Computed values

According to r2SCAN+rVV10, Ca2NiZn (R3m) has a permittivity at 633 nm (ε1) of -8.4 and a permittivity at 633 nm (ε2) of 10. According to r2SCAN meta-GGA, SrIr2GeSi (P4/nmm, tetragonal) has a field gradient Vzz (Sr) of 3.15 ×10²¹ V/m², a field gradient's asymmetry (Sr) of 0.00, a quadrupole coupling size (Sr) of 23.2 MHz, a highest NQR line (Sr) of 3.87 MHz, a field gradient Vzz (Ge) of -6.52 ×10²¹ V/m² and a field gradient's asymmetry (Ge) of 0.00. At the r2SCAN meta-GGA level, NbPt9In2 (P4/mmm, tetragonal) shows an interband ε2 (0.5 eV) of 24, an interband ε2 (0.75 eV) of 38, an interband ε2 (1 eV) of 41, an interband ε2 (1.25 eV) of 37, an interband ε2 (1.5 eV) of 42 and an interband ε2 (2 eV) of 44. According to r2SCAN meta-GGA, Y2ScPd3 (P-3m1, trigonal) has a shear modulus of 30.4 GPa, a Young's modulus of 82.9 GPa, a Poisson ratio of 0.36, a density of 7.39 g/cm³, a hydrostatic bulk modulus of 101 GPa and a universal anisotropy index of 0.15. According to r2SCAN meta-GGA, La2YMg3Ir2Pt (Amm2) has a colour CIELAB (L*) of 79, a colour CIELAB (a*) of 0.00, a colour CIELAB (b*) of 0.00 and a colour CIELAB (C*) of 0.00. At the r2SCAN meta-GGA level, Zr3Ni4As4 (Pm, monoclinic) shows a resistivity times mean free path along worst axis of 133 ×10⁻¹⁶ Ω m². According to r2SCAN+rVV10, Cs2TaCl6 (Fm-3m, cubic) has a shear modulus of 4.8 GPa, a Young's modulus of 13.2 GPa, a Poisson ratio of 0.36, a density of 4.11 g/cm³, a hydrostatic bulk modulus of 16.0 GPa and a universal anisotropy index of 7.9. At the r2SCAN meta-GGA level, RuRh5Pd2 (I4/mmm, tetragonal) (remark: metallic, and in good metals electrons carry most of the heat) shows a bulk over shear modulus of 1.97, a longitudinal sound speed of 5.90 km/s, a transverse sound speed of 3.25 km/s, a mean sound speed of 3.62 km/s, a Debye temperature of 447 K and a minimum lattice thermal conductivity of 1.2 W/(m K). At the r2SCAN meta-GGA level, BaRuSbO6 (P312, trigonal) shows an energy above hull of 26 meV/atom, a cohesive energy of 4.95 eV/atom, a density of 5.44 g/cm³ and a formation energy with spin-orbit coupling of -1.840 eV/atom. At the r2SCAN meta-GGA level, RhPd2Au (R-3m, rhombohedral) shows an interband ε2 (3 eV) of 12 and an interband ε2 (5 eV) of 4.7. At the HSE06 hybrid DFT level, K2ZrBr2Cl4 (C2/m) shows a calculated least direct gap of 4.52 eV, a calculated band gap with spin-orbit coupling of 4.37 eV and a calculated least direct gap with spin-orbit coupling of 4.37 eV. At the r2SCAN meta-GGA level, K2Ti2S5 (C2/c, monoclinic) shows a hole mass (at 4° from a) of 1.9 m_e, a hole mass (along b) of 2.7 m_e and a hole mass (at 4° from the normal to the ab plane) of 6.9 m_e. According to r2SCAN meta-GGA, MgInSn2 (P4/mmm, tetragonal) has a formation energy of 0.02 eV/atom. At the r2SCAN meta-GGA level, MnRhCuAu (I-4m2) shows a largest spin moment within a sphere of 4.01 μB. According to r2SCAN meta-GGA, Sc5RuAu4 (P4/mmm, tetragonal) has a states at the Fermi level per eV per atom of its element (Sc 3d) of 0.65, a states at the Fermi level per eV per atom of its element (Ru 4d) of 0.31 and a states at the Fermi level per eV per atom of its element (Au 5d) of 0.098. At the r2SCAN meta-GGA level, BiSc4TeSe2 (P2/m, monoclinic) shows a unscreened plasma energy of free electrons of 3.28 eV, a least unscreened plasma energy over polarisations of 2.46 eV, a lowest plasmon of 17.06 eV, a sunlight absorbed by an opaque piece of 54 %, a daylight through a 10 nm film of 46 % and a width of hyperbolic range of 0.34 eV. According to r2SCAN meta-GGA, CrNi5 (P-62m, hexagonal) has a mean interband ε2 from 800 to 2500 nm of 69. At the r2SCAN meta-GGA level, Mg6Zn5In (P2/m) shows a volume of 18.3 Å³/atom. According to r2SCAN meta-GGA, Ba2Ir3 (Cmce, orthorhombic) has an absorption of a small sphere in water (400 to 700 nm) of 13 μm²/μm³ and an absorption of a small sphere in water (700 to 1350 nm) of 3.9 μm²/μm³. At the r2SCAN+U shifted to the HSE06 gap level, Li3BiMnO6 (C2, monoclinic) shows an onset of direct absorption at 1 per μm of 3.74 eV, a calculated onset above band gap of 0.15 eV, an onset of direct absorption at 10 per μm of 3.93 eV, a direct absorption at 589 nm of 0.00 per μm and an efficiency of an ideal solar cell 0.5 μm thick by direct absorption of 0.5 %. At the r2SCAN meta-GGA level, NiPdIO6 (P42nm, tetragonal) shows a nearest neighbours (I–O) of 1.95 Å, a nearest neighbours (Ni–O) of 2.01 Å and a nearest neighbours (Pd–O) of 2.03 Å. At the r2SCAN meta-GGA level, wilkmanite (trinickel tetraselenide) shows an elastic constant (C11) of 112 GPa, an elastic constant (C12) of 64.4 GPa, an elastic constant (C13) of 46.7 GPa, an elastic constant (C22) of 162 GPa, an elastic constant (C23) of 55.6 GPa and an elastic constant (C33) of 145 GPa. According to r2SCAN meta-GGA, BaRhCuSb2 (P4/nmm, tetragonal) has a reflectance (450 nm) of 45 %, a reflectance (550 nm) of 40 %, a reflectance (633 nm) of 48 % and a reflectance (650 nm) of 49 %. At the r2SCAN meta-GGA level, Zr2Ag3Au2 (Cmmm) shows a reflectance (450 nm) of 54 %, a reflectance (550 nm) of 58 %, a reflectance (633 nm) of 62 % and a reflectance (650 nm) of 64 %. At the r2SCAN meta-GGA level, Cr5Se6S2 (P-3m1, trigonal) shows an electrons per atom (filled shells, Cr 3d) of 4.8, a band centre from the Fermi level (filled shells, Cr 3d) of -2.19 eV, an electrons per atom (filled shells, Se 4p) of 4.5, a band centre from the Fermi level (filled shells, Se 4p) of -2.95 eV, an electrons per atom (filled shells, S 3p) of 4.6 and a band centre from the Fermi level (filled shells, S 3p) of -2.55 eV. At the r2SCAN meta-GGA level, Ba2Au6ZnSn (C2/m) shows an elastic constant (C44) of 33.4 GPa, an elastic constant (C55) of 19.2 GPa, an elastic constant (C66) of 26.2 GPa, an elastic constant (C15) of 3.7 GPa, an elastic constant (C25) of -11.3 GPa and an elastic constant (C35) of 4.6 GPa. According to r2SCAN meta-GGA, Y2Rh3Si (R-3m, rhombohedral) has a plasma frequency of 4.48 eV, a rms Fermi velocity of 5.18 ×10⁵ m/s, a resistivity times mean free path of 13.4 ×10⁻¹⁶ Ω m², a lowest plasma frequency of 3.56 eV, a highest plasma frequency of 5.89 eV and a resistivity times mean free path along best axis of 8.16 ×10⁻¹⁶ Ω m². At the r2SCAN meta-GGA level, Ti3Pd5 (Ibam, orthorhombic) shows an electrons per atom (filled shells, Ti 3d) of 2.7, a band centre from the Fermi level (filled shells, Ti 3d) of -2.25 eV, an electrons per atom (filled shells, Pd 4d) of 9.2 and a band centre from the Fermi level (filled shells, Pd 4d) of -3.70 eV. According to r2SCAN meta-GGA, Ti3PdZn2 (P4mm, tetragonal) has a colour CIELAB (L*) of 81, a colour CIELAB (a*) of -4, a colour CIELAB (b*) of 9 and a colour CIELAB (C*) of 10. According to r2SCAN meta-GGA, polonium(IV) fluoride (I41/amd, tetragonal) has an electron mass (in the ab plane) of 1.8 m_e and an electron mass (along c) of 3.7 m_e. At the r2SCAN meta-GGA level, InHf4N3 (P63/mmc, hexagonal) shows a states at Fermi level with spin-orbit coupling of 0.21 per eV per atom. According to r2SCAN meta-GGA, hexagonal MnPtGa has a nearest neighbours (Pt–Ga) of 2.50 Å and a nearest neighbours (Mn–Mn) of 2.79 Å.